DFT results

rhombohedral Ag6Al intermetallic (space group No. 148), (0001) slab, 11.6 Å film by r2SCAN+SOC -> D(E) averaged from about 0.2 eV below to about 0.2 eV above EF 0.334 states/eV per atom
trigonal ordered Cs0.5Rb1.5KAs (space group No. 156), cesium-site strontium, 1 in 4 by DFT-PBEsol -> energy of substitution -0.31 eV
AgCo2NiF8 (space group Cmmm) by DFT-PBEsol (remark: not the ground state; without LO-TO splitting) -> top zone-centre optical mode 464 cm⁻¹
wolframite-type magnesium molybdate(110) surface, 10.9 Å film by r2SCAN+rVV10 -> surface formation energy 1.03 J/m2